{"compound": "SiC", "space_group": "P63mc", "system": "interstitial B at the threading edge (a-type) dislocation, 4H polytype, Burgers vector 1/3⟨11-20⟩, line along [0001], glide plane (1-100), lowest core structure found, one defect per 10.1 Å of line", "method": "HSE06 on r²SCAN geometries", "remark": "not checked against measurements", "ε(+1/-1) − E_VBM in the bulk [eV]": 2.61}
{"compound": "monoclinic Ga2O3", "system": "fluorine substitutional on oxygen paired with a gallium monovacancy, Ga site: 4-fold O coordination, mean distance 1.84 Å, O site: 3-fold Ga coordination, mean distance 1.91 Å, net moment 1 μB (q = -1) and 0 μB (q = -2), metastable geometry for q = -1", "method": "HSE06", "remark": "such values missed their lab check", "relaxation energy in charge state -1, from the equilibrium geometry of charge state -2 [eV]": 1.08, "Huang-Rhys parameter for charge state -1, from the relaxed geometry of charge state -2": 26, "effective phonon energy ħΩ in charge state -1, along the -1/-2 configuration coordinate [meV]": 35, "relaxation energy in charge state -2, from the equilibrium geometry of charge state -1 [eV]": 1.35, "Huang-Rhys parameter for charge state -2, from the relaxed geometry of charge state -1": 30, "effective phonon energy ħΩ in charge state -2, along the -1/-2 configuration coordinate [meV]": 40}
{"compound": "ordered Hf0.5Zr0.5O2", "space_group": "Pc", "system": "strontium substitutional on hafnium, spin-polarized, total moment 0 μB at charge state 0 and 1 μB at charge state -1", "method": "r2SCAN", "remark": "one charge is never the lowest (negative U); from an extrapolated curve; such values missed their lab check", "relaxation energy in charge state 0, from the equilibrium geometry of charge state -1 [eV]": 1.32, "Huang-Rhys parameter for charge state 0, from the relaxed geometry of charge state -1": 35, "relaxation energy in charge state -1, from the equilibrium geometry of charge state 0 [eV]": 3.90, "Huang-Rhys parameter for charge state -1, from the relaxed geometry of charge state 0": 170}
{"compound": "Si-Si bond cleavage in Si(SiH3)(OH)2-SiH3 (a cluster model of silicon) by F⁻ in aqueous solution", "system": "A-type (associative) path, +1 explicit H2O, 1 M etchant", "method": "ωB97M-V/C-PCM//B3LYP-D4", "remark": "this method missed its lab check; with so few waters the barrier may be far off", "Gibbs energy of activation at 25 °C taken as the largest increase from the reactants or any preceding minimum [kJ/mol]": 18.4, "log10 of the per-bond transition state theory rate in s⁻¹ at 25 °C in 1 M etchant": 9.6}